formula & system & theory & remark & smallest bonded Al–N distance [Å] & longest Al–N bond length [Å] & Al–O(ads) bond length [Å] \\
\hline
AlN(0001) with 0.75 F per top-layer Al atom & surface Al atom (bonded to 3 N, and to O of the adsorbate; 1.9 Å below the adsorbate-free surface's top heavy atom; one of 2 alike) beside intact adsorbed acetic acid, coverage 1.00 per nm² & r2SCAN+rVV10 & the slab has an unscreened polarization field; a bond of the surface opens & 1.84 & 1.87 & 1.94 \\